When substitutional Ti on the Ta site (TiTa) in Ta2Nb2Ru [I4/mmm] (1 out of 10) is calculated with rev-vdW-DF2, the mean density of states in a window of roughly ±0.4 eV centred on EF is 0.671 states/eV per atom.
We ran SCAN+rVV10 on LaIrSbO6 [P312] (remark: doubtful: the cell's symmetry or starting geometry may have kept it from a lower structure) and found that its mean density of states in a window of roughly ±0.4 eV centred on EF is 0.425 states/eV per atom and its spin polarization near EF is -62.47 %.
When Hf3Zn3N [Fd-3m] is calculated with r²SCAN+SOC, the mean density of states in a window of roughly ±0.4 eV centred on EF is 0.554 states/eV per atom.
When substitutional Co on the Cu site (CoCu) in AuCu2Zn [Pmmm] (1 out of 16) is calculated with DFT-r2SCAN, the mean density of states in a window of roughly ±0.4 eV centred on EF is 0.287 states/eV per atom, the spin polarization near EF is -4.43 %, the total spin magnetic moment of the cell is 1.846 μ_B and the max. atomic spin moment ms is 1.909 μ_B.
When substitutional Mg on the Hg site (MgHg) in RhHg2 [P4/mmm] (1 out of 16) is calculated with HSE12s, the mean density of states in a window of roughly ±0.4 eV centred on EF is 0.280 states/eV per atom.
We ran BEEF-vdW on a neutral Sc vacancy (VSc) in Sc6In2N [Fm-3m] (supercell of 36 atoms) and found that its mean density of states in a window of roughly ±0.4 eV centred on EF is 0.902 states/eV per atom.
We ran DFT-PBEsol on Ge substituting for Ga in ScZn2Ga [P4/mmm] (25% Ge) and found that its mean density of states in a window of roughly ±0.4 eV centred on EF is 0.457 states/eV per atom.
When a neutral Y vacancy in Mg3Y3PdGa2 [P31m] (27-atom cell) is calculated with LAK, the mean density of states in a window of roughly ±0.4 eV centred on EF is 0.702 states/eV per atom.
We ran DFT-r2SCAN on a neutral Ti-on-Cu antisite in Ti2Ir2NiCuAl2 [P-4m2] (32-atom cell) (remark: doubtful) and found that its mean density of states in a window of roughly ±0.4 eV centred on EF is 0.646 states/eV per atom, its total spin magnetic moment of the cell is 3.429 μ_B and its max. atomic spin moment ms is 1.124 μ_B.
We ran BEEF-vdW on substitutional Br on the Te site (BrTe) (next to 3 Ca, 1 La and 2 Y) in Ca4LaY3Te8 [R-3m] (1 out of 16) and found that its mean density of states in a window of roughly ±0.4 eV centred on EF is 0.524 states/eV per atom.
We ran DFT-PBEsol on Pb substituting for Ge in Sc3CoIn3Ge2 [P31m] (1 in 6) and found that its mean density of states in a window of roughly ±0.4 eV centred on EF is 0.475 states/eV per atom.
When Cr substituting for Nb in Nb [Im-3m] (1 in 32) is calculated with DFT-PBEsol, the mean density of states in a window of roughly ±0.4 eV centred on EF is 1.378 states/eV per atom.
When W3As5Br [Cm] (far pair) is calculated with DFT-PBEsol, the mean density of states in a window of roughly ±0.4 eV centred on EF is 0.542 states/eV per atom and the E(pair) − E(isolated defects) is -0.321 eV.
We ran rSCAN on hcp Ag [P63/mmc] and found that its mean density of states in a window of roughly ±0.4 eV centred on EF is 0.265 states/eV per atom.
We ran optB88-vdW on PdCuZnAl [P4mm] and found that its mean density of states in a window of roughly ±0.4 eV centred on EF is 0.270 states/eV per atom.
We ran DFT-r2SCAN on SrCa7 [Fm-3m] and found that its mean density of states in a window of roughly ±0.4 eV centred on EF is 1.101 states/eV per atom.
We ran r²SCAN-L on substitutional Ta on the Zr site (TaZr) (13-fold site) in Zr6RuBi2 [P31m] (1 out of 18) and found that its mean density of states in a window of roughly ±0.4 eV centred on EF is 0.889 states/eV per atom.
When a neutral B vacancy (VB) in Fe7NiB4 [Amm2] (supercell of 36 atoms) is calculated with r²SCAN+rVV10, the mean density of states in a window of roughly ±0.4 eV centred on EF is 0.494 states/eV per atom, the spin polarization near EF is -41.93 %, the total spin magnetic moment of the cell is 51.27 μ_B and the max. atomic spin moment ms is 2.831 μ_B.
When P substituting for C (next to 6 Ta) in Ta2Nb3C2N3 [P3m1] (1 in 8) is calculated with r²SCAN+SOC, the mean density of states in a window of roughly ±0.4 eV centred on EF is 0.424 states/eV per atom.
When substitutional Br on the Cl site (BrCl) (6-fold site) in Li6FeCl8 [Fm-3m] (12.5% Br doping) is calculated with DFT-PBEsol (remark: doubtful: the average over energy may be far from the value at the Fermi level itself, and can even change the other way), the mean density of states in a window of roughly ±0.4 eV centred on EF is 0.280 states/eV per atom.
When substitutional Ag on the Ir site (AgIr) in Mg4IrZn [I4/m] (1 out of 10) is calculated with rev-vdW-DF2, the mean density of states in a window of roughly ±0.4 eV centred on EF is 0.421 states/eV per atom.
We ran r²SCAN+SOC on Ta substituting for Nb (site 1 of 2) in TiNb3Mo4 [Pmmm] (1 in 12) and found that its mean density of states in a window of roughly ±0.4 eV centred on EF is 0.939 states/eV per atom.
We ran DFT-HSE06 on CuFeCoGe2 [P2/c] and found that its mean density of states in a window of roughly ±0.4 eV centred on EF is 0.289 states/eV per atom.
When the neutral Ir self-interstitial (Ir_i) in CaTi2Ir2 [I4/mmm] (supercell of 25 atoms) is calculated with OFR2, the mean density of states in a window of roughly ±0.4 eV centred on EF is 0.622 states/eV per atom.